Calculations on monoclinic Tl₃AgTe₂ (P2₁/m) with HSE06 yield a calculated band gap Eg of 0.64 eV.

Calculations on monoclinic SnNbF₇ (P2₁/m) with r2SCAN yield a total magnetic moment per atom of 0.00 μB/atom.